Calculated properties

1. wurtzite AlN (P6_3mc, no. 186), complex formed by substitutional scandium on the aluminum site and substitutional hafnium on the aluminum site, charge -1, spin 1, about Cs symmetry, nucleus: Al with 4 N at 1.80 to 1.91 Å, 3.2 Å from the atom with the most spin, mean of 2 alike: DD-PBE0 on HSE06 geometries (remark: the isotropic part lacks core polarization) ²⁷Al Fermi contact coupling A_iso 13.3 MHz, ²⁷Al anisotropic hyperfine constant b (A∥ = a + 2b) 0.77 MHz
2. sapphire (Al2O3), complex formed by substitutional hafnium on the aluminum site and substitutional hafnium on the aluminum site, charge +1, spin 1/2, about D3 symmetry, nucleus: Al with 6 O at 1.83 to 2.00 Å, 3.51 Å from the atom with the most spin, mean of 6 alike: DD-PBE0 on HSE06 geometries (remark: the isotropic part lacks core polarization) ²⁷Al Fermi contact coupling A_iso 2.06 MHz, ²⁷Al anisotropic hyperfine constant b (A∥ = a + 2b) 0.36 MHz
3. MgO (Fm-3m, no. 225), complex formed by substitutional scandium on the magnesium site and substitutional aluminum on the magnesium site, charge +1, spin 1/2, about C2v symmetry, nucleus: Al with 6 O at 1.93 to 1.99 Å, part of the defect, 3.02 Å from the atom with the most spin: r²SCAN on HSE06 geometries (remark: the isotropic part lacks core polarization) ²⁷Al Fermi contact coupling A_iso 87.7 MHz, ²⁷Al anisotropic hyperfine constant b (A∥ = a + 2b) 0.43 MHz
4. monoclinic Ga2O3, complex formed by substitutional calcium on the gallium site and substitutional aluminum on the gallium site, charge 0, spin 1/2, on the Ga site with 6 O at a mean 2.00 Å and the Ga site with 6 O at a mean 2.00 Å, about C1 symmetry, nucleus: Al with 6 O at 1.88 to 1.96 Å, part of the defect, 1.96 Å from the atom with the most spin: hybrid DFT (HSE06) (remark: the isotropic part lacks core polarization) ²⁷Al Fermi contact coupling A_iso -16.6 MHz, ²⁷Al anisotropic hyperfine constant b (A∥ = a + 2b) 1.20 MHz